DFT results

Q: What does r2SCAN give for the neutral V_S defect (site 1 of 2) in Fe1 S2 Tl1 [No. 12] (32-atom cell) (remark: doubtful: the cells may be in different spin or electronic states, so their differences needn't come from the stated change)?
A: The electronic density of states near the Fermi level (within about 0.4 eV) is 0.381 states/eV per atom.

Task: estimate the HSE06 result for the Ca_Hf defect (4-fold site) in Ge2 Hf3 [No. 127] (1 in 18).
Answer: substitution energy 1.77 eV